{"formula": "NaTlO2", "sg": "R-3m", "xc": "r2SCAN", "harmonic mean of the directional hole effective masses [m_0]": 1.143}
{"formula": "GaAlN2", "sg": "P3m1", "xc": "LDA", "harmonic mean of the directional hole effective masses [m_0]": 0.699}
{"formula": "ScGaN2 (scandium gallium nitride)", "sg": "P3m1", "xc": "PBEsol", "harmonic mean of the directional hole effective masses [m_0]": 0.697}
{"formula": "ceria (CeO2)", "sg": "Fm-3m", "case": "+2.25% biaxial strain in the (001) plane, other dimensions held", "xc": "r2SCAN", "harmonic mean of the directional hole effective masses [m_0]": 1.481, "energy relative to the unstrained structure [meV per atom]": 17.27, "average of the two in-plane principal stresses (tension taken as positive) [GPa]": 9.557}
{"formula": "Cs2AgSbCl6 double perovskite", "sg": "Fm-3m", "case": "ε_biax = +3.6% in the (111) plane", "xc": "WC", "harmonic mean of the directional hole effective masses [m_0]": 0.368, "energy relative to the unstrained structure [meV per atom]": 8.704, "average of the two in-plane principal stresses (tension taken as positive) [GPa]": 1.288}
{"formula": "YGaN2 (yttrium gallium nitride)", "sg": "P-4m2", "case": "ε_biax = -3% in the (001) plane", "xc": "PBE", "harmonic mean of the directional hole effective masses [m_0]": 1.375, "energy relative to the unstrained structure [meV per atom]": 12.47, "average of the two in-plane principal stresses (tension taken as positive) [GPa]": -4.603}
{"formula": "Ca2PI", "sg": "R-3m", "case": "ε_biax = -2.4% in the (11-20) plane", "xc": "PBEsol", "harmonic mean of the directional hole effective masses [m_0]": 0.617, "energy relative to the unstrained structure [meV per atom]": 8.436, "average of the two in-plane principal stresses (tension taken as positive) [GPa]": -1.984}
{"formula": "Al2AsSb", "sg": "P-4m2", "xc": "r2SCAN", "harmonic mean of the directional hole effective masses [m_0]": 0.222, "polycrystalline shear modulus in the Voigt-Reuss-Hill approximation [GPa]": 37.82, "VRH-averaged elastic modulus E [GPa]": 94.90, "second-order elastic constant C11 [GPa]": 122.0, "second-order elastic constant C12 [GPa]": 24.53}